We ran HISS on a Si dangling bond (backed by two Si and one O) with added H near the interface of Al-doped HfO2/SiO2 on Si(001) (0.5 Å inside the Si from interface 4, where its bottom (001) surface meets SiO2) (remark: one site in one model; a lower structure may be missing; the same calculation in HSE06 missed its lab check) and found that its energy of the passivation reaction with respect to free H2 molecules, for a Fermi level at the center of the Si bandgap (negative values exothermic) is -1.45 eV.
When a cobalt atom occupying a gallium lattice site in monoclinic Ga2O3 (6-coordinate Ga site, mean Ga–O bond length 2.00 Å, spin-only moments 0 μB (charge 0) and 1 μB (charge -1), charge -1 in a higher-lying local minimum) is calculated with HSE06 (remark: the spin is unsure; a lower electronic state was found; such energies were too low in their lab check), the vertical excitation energy from the defect level to the CBM, initial charge state -1 is 2.25 eV.
When a-In-W-O (In:W = 14:1) containing an H_i defect (structure 4, 156 atoms per cell) is calculated with HISS + transition-state theory with r2SCAN prefactors (remark: a learned potential made the glass; the activation energy is too high, to judge by measurements on In-Ga-Zn oxides), the Ea from an Arrhenius fit of the defect diffusivity over 100–400 °C, charge state +1 is 1.06 eV and the log10 of the diffusion pre-exponential factor D0 in cm²/s, charge state +1, 100 to 400 °C is -2.4.
When the gas-phase reaction Al(CH3O)2(CH3) + CH3OH → Al(CH3O)3 + CH4 is calculated with transition-state theory with Eckart tunneling on ωB97M-V//ωB97X-D3(BJ) (remark: this method missed its lab check on rates; overstated, as the saddle lies below the reactants), the log10(k∞/cm³ molecule⁻¹ s⁻¹) at 100 °C is -13.5, the log10(k∞/cm³ molecule⁻¹ s⁻¹) at 200 °C is -13.7, the log10(k∞/cm³ molecule⁻¹ s⁻¹) at 300 °C is -13.8 and the log10(k∞/cm³ molecule⁻¹ s⁻¹) at 400 °C is -13.8.
We ran PBEsol ΔSCF on r2SCAN+rVV10 geometries on a C atom (in C5H2F6O2; bonded to 3 F and C; one of 2 alike) of reacted hexafluoroacetylacetone (enol) (turned into C5H3F6O3 (with OH from the slab, on Ge)) on Ge(100)-(2×1), with one OH and one H on each dimer, and every OH on the same side of the row (coverage 0.78 per nm²) (remark: not checked against measurements; other products may be lower) and found that its carbon 1s core-level shift relative to C bonded to 3 F and C in hexafluoroacetylacetone vapour, averaged over 2 such atoms is -2.23 eV.
We ran RPBE on Ni(111) at −3% biaxial strain and found that its vacuum work function is 4.99 eV.
When vapor-phase NH3 addition to CrO2Cl2 producing Cr(NH2O)(OH)Cl2 is calculated with ωB97X-D3(BJ) (remark: spin-contaminated), the molar entropy of the transition structure for elementary step 1 of 2 on the singlet PES relative to the separated reactants (298 K, 1 bar) is -131.6 J/(mol K) and the ZPE contribution to ΔH‡ referenced to infinitely separated reactants (singlet channel, step 1 of 2) is 5.5 kJ mol⁻¹.
We ran r2SCAN on r2SCAN+rVV10 geometries on 2H-stacked MoS2 (P63/mmc) in which iodine substitutes for 1% of the sulfur atoms (impurity density 3.7×10²⁰ cm⁻³) (bulk layered host at its undoped r2SCAN+rVV10 lattice constants, regularly spaced neutral dopants, without spin-orbit effects) (remark: not checked against measurements; its carriers are neither clearly free nor bound) and found that its energy of the conduction valley at K relative to the band edge in the undoped host is 0.064 eV.
We ran HSE06 on a zinc substitutional in diamond (C) (net spin moment: 2 μB for charge 0, 1 μB for charge -1) (remark: the spin is unsure; such energies were too low in their lab check) and found that its vertical photoluminescence energy for electron capture at charge 0 is 3.20 eV, its vertical excitation energy from the defect level to the CBM, initial charge state -1 is 3.52 eV, its photon energy of vertical emission on hole capture at charge -1, if radiative is 1.77 eV and its E_abs for hole photoemission to the valence band from q = 0 (vertical) is 2.09 eV.
When randomly placed P atoms on Al sites in RuAl [Pm-3m] (11.8 per 100 lattice sites, or 24% of the Al sites) is calculated with PBEsol, the atomic RMSD from ideal lattice sites is 0.12 angstrom and the maximum principal strain relative to the perfect crystal at equal volume, in any cell, ±2 percentage points is 0.4 %.
We ran harmonic transition-state theory on r2SCAN+rVV10//rev-vdW-DF2 on the step Ru(acac)3* → Ru(acac)2* + acac* on the (10-15) face of ruthenium precovered by 5.9 CO adsorbates per nm² (1.69 nm² cell, acac: acetylacetonate) (remark: the same calculation in rev-vdW-DF2 missed its lab check on clean surfaces' barriers; may be too fast, as any rise to the separated fragments isn't counted) and found that its log10 of the forward rate constant in s⁻¹ at 200 °C is 8.5, its log10 of the forward rate constant in s⁻¹ at 300 °C is 9.3 and its log10 of the forward rate constant in s⁻¹ at 400 °C is 10.0.
We ran HSE06 on a cobalt atom occupying a gallium lattice site in GaN (charge +1, spin 5/2, about C3v symmetry, nucleus: N with 1 Co at 1.90 Å and 3 Ga at 1.99 Å, 1.9 Å from the atom with the most spin) and found that its local p-channel spin population (PAW-sphere projection) is 0.249 electrons.
When a surface Si atom (bonded to 4 Ni and Si, and to N of the adsorbate; 0.2 Å above the adsorbate-free surface's top heavy atom; one of 2 alike) beside intact adsorbed Zr(NEtMe)4 on bare (010) surface of NiSi (space group Pnma, b < a and b < c) (adsorbate coverage of 0.44 per nm²) is calculated with r2SCAN ΔSCF on r2SCAN+rVV10 geometries (remark: its lab check passed, but had no case like this; the thin slab distorts; the surface is metastable, as it has a lower form; partly dissociated, with a bond stretched by over 18%), the Si 2p3/2 binding energy (referenced to the Fermi level, calibrated to one measured line) is 99.69 eV, the EB(Si 2p3/2) − EB(substrate Si 2p3/2) is 0.13 eV, the initial-state Si 2p3/2 chemical shift referenced to the substrate signal is 0.04 eV and the final-state relaxation term in BE(Si 2p3/2) − BE(substrate Si 2p3/2) is 0.09 eV.
When thermal ALD of Ir on Ir(100) from Ir(acac)(CO)2, then O2, then H2 (doses: 10 Pa for 2 s then 100 Pa for 10 s then 100 Pa for 10 s, with 5 s purges, acac: acetylacetonate) is calculated with a mean-field microkinetic model on rev-vdW-DF2 (worse than guessing on published processes) (remark: this model missed its lab check; the model has no sink for the precursor's carbon, so any that stays limits growth; self-limited growth), the net Ir GPC at 100 °C is 1.7 atoms/nm², the net Ir GPC at 200 °C is 2.6 atoms/nm² and the net Ir GPC at 300 °C is 2.3 atoms/nm².
We ran HSE06 + transition-state theory with a kT/h prefactor on an O3≡Si• dangling bond near the SiO2/Si(001) interface (3.1 Å into the amorphous SiO2 from interface 1, total charge 0, reaction: Si-H + H2O → Si-OH + H2) (remark: one path at one site in one model; not checked against measurements) and found that its log10 of the zero-point-energy-corrected forward reaction frequency in Hz (s⁻¹) at 125 °C is -7.7, its log10 of the zero-point-energy-corrected forward reaction frequency in Hz (s⁻¹) at 400 °C is 0.9, its log10(k_rev/s⁻¹) with zero-point energy correction at 125 °C is -18.2 and its log10(k_rev/s⁻¹) with zero-point energy correction at 400 °C is -5.3.
When the complex formed by a fluorine atom occupying an oxygen lattice site and an oxygen-site vacancy in A-La2O3 (charge -2, spin 3/2, on the O site with 6 La at a mean 2.73 Å and the O site with 4 La at a mean 2.39 Å, about Cs symmetry, nucleus: La with 6 O at 2.40 to 3.05 Å, 3.76 Å from the atom with the most spin) is calculated with r2SCAN on HSE06 geometries (remark: the ground state is unsure), the net unpaired spin inside the atomic Voronoi polyhedron is 0.365 electrons.
We ran r2SCAN+rVV10 on the band of the symmetric N-C stretch of CH3 bonded to N (mixed with the rock of CH3 bonded to N; 3 modes per cell) at the reacting site after the step B-O-H* + Hf(NMe2)4 → B-O-Hf(NMe2)3* + HNMe2 (earlier: BCl3 binds at O-H and loses Cl as HCl, then H2O replaces the grafted group's Cl with OH, releasing HCl (twice)) on hydroxylated α-cristobalite SiO2(101) (single silanols, 4.9 OH/nm²) (A_cell = 1.6 nm²) (remark: such values missed their lab check in r2SCAN+rVV10; the product may have lower forms) and found that its intensity-weighted ⟨ν̃_harm⟩ is 968 cm-1 and its harmonic frequency with H replaced by D is 833 cm-1.
When polar orthorhombic (Pca21) Hf0.5Zr0.5O2 with La on 3.12% of the cation sites and H on 1.56% of the anion sites (zero stress, single Zr16Hf15LaO63H SQS, homogeneous polarization switching via the tetragonal phase) is calculated with PBEsol (remark: not checked against measurements), the polarisation switching barrier is 58.8 meV per formula unit, the energy of the switched state relative to the initial state, with the dopant sites unchanged is 13.1 meV per formula unit and the spontaneous polarisation along c, taken as half the switched charge is 51.7 μC/cm².
We ran LC-ωPBE-D3(BJ)/SMD//B3LYP-D4 on the aqueous cleavage of the Si-N bond of Si(NH2)2(OH)-NHSiH3 (a cluster model of silicon nitride) by H3PO4 (4 further explicit waters, etchant at 1 mol/L, associative path) (remark: this method missed its lab check; in ωB97M-V/SMD it lies below a neighboring minimum, so is no barrier from that side) and found that its ΔG‡ of TS4 (H transfer) measured from the separated reactants at 25 °C is -53.8 kJ mol⁻¹.
We ran RPBE//rev-vdW-DF2 on Co(CO)4_ad → Co(CO)3_ad + CO_ad on Co-precovered CoSi2(111) (Si-term., 5.4 Co_ad/nm²) (lateral cell area: 1.12 nm²) (remark: an adsorbed state may be short-lived; it may split as it lands; the program warned about an electronic state; no saddle, as the path falls straight to the products; the top lies below the separated reactants or products) and found that its top of the proposed energy profile, referenced to the adsorbed reactant is -0.19 eV.
When gaseous CoCp(NCMe)⁺ (quartet, rearranged, cation of: (acetonitrile)(cyclopentadienyl)cobalt) is calculated with PBE0-D3(BJ)//ωB97X-D3(BJ) (remark: the doublet is spin-contaminated, so the true gap may differ much), the doublet–quartet electronic energy gap (ED − EQ) is 0.51 eV.
When the reaction SiH2I2* → SiHI2* + H* on Si-terminated IrSi(011) (axes b < a < c) precovered with 2.5 CH2CHCH2 per nm² (lateral cell area: 1.57 nm²) is calculated with harmonic transition-state theory on rev-vdW-DF2 (remark: this method missed its lab check on clean surfaces' barriers; it may split as it lands), the log10 of the forward rate constant in s⁻¹ at 200 °C is 9.5, the log10 of the forward rate constant in s⁻¹ at 300 °C is 9.9 and the log10 of the forward rate constant in s⁻¹ at 400 °C is 10.2.
We ran ωB97X-D3(BJ) on the reactant complex (RC) of the protolysis Ti(NH2)F3(g) + NH3(g) → Ti(NH2)2F2(g) + HF(g) (singlet state) and found that its Ti-F internuclear distance for the bond broken in going from reactants to products is 1.79 angstrom, its MBO(Ti–F) for the bond broken during the reaction is 0.89, its H-N internuclear distance for the bond broken in going from reactants to products is 1.02 angstrom, its MBO(H–N) for the bond broken during the reaction is 0.98, its distance between the Ti and N atoms that become bonded in the reaction is 2.31 angstrom and its titanium-nitrogen bond order from Mayer analysis for the bond that the reaction forms is 0.35.
When an In atom (bonded to 6 O at 2.10 to 2.33 Å) in a-In2O3 (undefected host, quenched structure no. 5) is calculated with r2SCAN (remark: such values missed their lab check, which had only other elements; a learned potential made the glass), the ¹¹⁵In NQCC (C_Q) is 197 MHz and the quadrupolar asymmetry parameter ηQ is 0.85.
When the recoil ejection of WF from the surface of initially bare W(110), then modified (added F: 3.5 per nm²) (kick along the outward normal to the group WF as a whole with ligands that it shared with its neighbours, which has 10 W-W and 1 F-W bonds to the surface and whose W lies 1.57 Å below the highest atom, 0.85 nm² cell at 0 K, one trajectory after a recoil of 11.69 eV) is calculated with r2SCAN molecular dynamics, the increase in potential energy at t = 177.03 fs is 10.04 eV and the increase in potential energy at t = 239.14 fs is 10.19 eV.
We ran r2SCAN on an O atom (bonded to 3 In and 1 Zn; 3.17 Å from the defect) at an O vacancy (charge 0; the missing O was bonded to 3 In and 1 Zn; nearest metals In at 1.7 Å, In at 2.2 Å, Zn at 2.3 Å, In at 2.7 Å and Zn at 3.4 Å) in amorphous indium zinc oxide with an atomic In:Zn ratio of 2:1 (remark: such values missed their lab check; a learned potential made the glass; it may ionize in a larger cell) and found that its NQCC C_Q for ¹⁷O is -3.61 MHz and its quadrupolar asymmetry parameter ηQ is 0.37.
When the complex formed by a lanthanum atom occupying a zirconium lattice site and a tantalum atom occupying a zirconium lattice site in monoclinic ZrO2 [P21/c, No. 14] (charge +1, spin 1/2, about C1 symmetry, nucleus: O with 3 Zr at 2.06 to 2.16 Å, 2.79 Å from the atom with the most spin) is calculated with r2SCAN on HSE06 geometries (remark: a lower, rearranged state exists; in a test radical the isotropic part was over 25% off the all-electron value), the ¹⁷O A_iso is -5.20 MHz and the A_dip(¹⁷O) (A∥ = A_iso + 2A_dip) is -4.79 MHz.
When a C atom (in a molecule with no bond to the surface; bonded to H and 2 C; one of 6 alike) of intact adsorbed benzene on bare Cu(111) (coverage 1.14 per nm²) is calculated with RPBE ΔSCF on r2SCAN+rVV10 geometries (remark: not checked against measurements; a charge-transfer final state, so the main line may lie higher), the core-level C 1s binding-energy shift (relative to C bonded to H and 2 C in gaseous C6H6, after adding the adsorbate-free surface's work function) is -1.22 eV.
We ran rev-vdW-DF2 on the band of the scissor of NH2 bonded to two Mo (2 modes per cell) at the reacting site after the step N2H4 → NH2* + NH2* (N2H4 dissociates at its N-N bond) on adsorbate-free Mo(110) (A_cell = 1.1 nm²) (remark: not checked against measurements; the product may have lower forms) and found that its integrated IR absorption intensity per cell, polarised along the surface normal is 50 km/mol.
We ran LC-ωPBE on a Ga dangling bond back-bonded to three N atoms near the interface of SiO2 on the polar faces of Al0.25Ga0.75N (0.6 Å into the Al0.25Ga0.75N from interface 1, the metal face, (0001), of Al0.25Ga0.75N against SiO2, total charge 0, reaction: among the atoms of Ga• + H2O, a step that breaks Ga-O and O-H and forms Al-O, Ga-H, Ga-O and Ga-O) (remark: one path at one site in one model; an end point may not be fully relaxed; may include a change elsewhere in the stack; the end is hardly a minimum; the products have a lower arrangement; not checked against measurements) and found that its final-state energy relative to the isolated neutral dangling bond and gas-phase H2O is 0.46 eV.
When an extra Ti atom in amorphous Al2O3 (Fermi level at mid-gap) is calculated with HSE06 on r2SCAN geometries (remark: not checked against measurements; a learned potential made the glass), the most stable charge state is 3 e.
We ran harmonic transition-state theory on optB88-vdW//rev-vdW-DF2 on the reaction RuCl4* + Si* → RuCl3* + SiCl* on Ru/Si-terminated CsCl-type RuSi(110) precovered with 14.4 Si per nm² (lateral cell area: 0.97 nm²) (remark: the same calculation in rev-vdW-DF2 missed its lab check on clean surfaces' barriers; the surface itself rearranges; the layer rearranges into a higher form than its reference, and a lower one may exist; an adsorbed state may be short-lived; only an estimate, as no saddle converged) and found that its log10 of the reverse rate constant in s⁻¹ at 300 °C, per site at unit coverages is -27.7.